With HSE06 ΔSCF, we obtain for an O atom (bonded to 1 C at 1.42 Å and 1 Si at 1.61 Å with an angle of 121°; bonded to the added C; 3.9 Å into the amorphous SiO2 from the interface) at an O dangling bond (backed by one Si) with added CH3 (charge 0; 4.8 Å into the amorphous SiO2 from the interface) in a stack of SiO2/Si(001) (remark: atoms' shifts narrowly missed their lab check; one small model of the interface) an O 1s chemical shift relative to the same atom in the absence of the defect of -0.19 eV. With HSE06 ΔSCF on r2SCAN+rVV10 geometries, we obtain for an O atom (in a molecule with no bond to the surface; bonded to H and S; donating an H bond to O) of intact adsorbed MeSO3H on OH-terminated amorphous HfO2 (6.7 OH nm⁻²) (θ = 0.84 nm⁻²) (remark: not checked against measurements; one small patch, and a learned potential made the glass; at best metastable, as a reacted form is lower) a core-level O 1s binding-energy shift (relative to O bonded to H and S in gaseous MeSO3H) of -2.60 eV. With r2SCAN ΔSCF, we obtain for an O atom (neighbours Zn at 1.94 Å (which has 4 O), Zn at 2.03 Å (4 O), Zn at 2.11 Å (4 O), In at 2.13 Å (6 O); 3.46 Å from the defect) at an O vacancy (charge +2; the missing O was bonded to 2 In and 2 Zn; nearest metals Zn at 2.1 Å, In at 2.2 Å, In at 2.3 Å, Zn at 2.5 Å and Ga at 2.7 Å) in InGaZnO4 quenched into the amorphous state at 3 K ps⁻¹ (remark: not checked against measurements; a learned potential made the glass; includes a lasting rearrangement of the glass; without the cell's charged background, about 0.2 eV higher per unit of positive charge) a core-electron binding energy shift ΔCEBE of O 1s from the O mean in the defect-free film of -0.24 eV. Calculations on an O atom (bonded to 2 Hf at 1.90 to 1.99 Å with an angle of 116°; 3.6 Å from the defect's centre; 0.2 Å into the monoclinic HfO2 from the interface) at Y on Hf's site (charge -1; 0.9 Å into the monoclinic HfO2 from the interface) in a stack of monoclinic HfO2(001) slab supported on non-crystalline SiO2 with PBEsol ΔSCF on HSE06 geometries (remark: atoms' shifts narrowly missed their lab check; one small model of the interface) yield a shift in the oxygen 1s binding energy from its average in the interior of the monoclinic HfO2 in the structure without the defect of -1.17 eV, an initial-state term of ΔE_B(O 1s) relative to the mean E_B inside defect-free monoclinic HfO2 of -1.23 eV and a final-state component of the O 1s CLS vs. the mean line in the interior of pristine m-HfO2 of 0.06 eV. Calculations on K on Ga's site in β-Ga2O3 (C2/m) (charge -2, on the Ga site with 6 O at 1.94 to 2.07 Å, atom: O with 2 Ga at 1.76 Å and 1 K at 2.29 Å, 2.3 Å from the defect) with r2SCAN ΔSCF (remark: such values missed their lab check) yield an O 1s binding energy shift with respect to the corresponding site in the pristine bulk of -1.90 eV, a ΔE_B(O 1s) relative to the perfect-crystal O site average of -1.78 eV, an initial-state component of the oxygen 1s XPS chemical shift, referenced to the same crystallographic site in the defect-free host of -2.06 eV and a screening contribution to the O 1s binding-energy shift with respect to the corresponding site in the pristine crystal of 0.16 eV.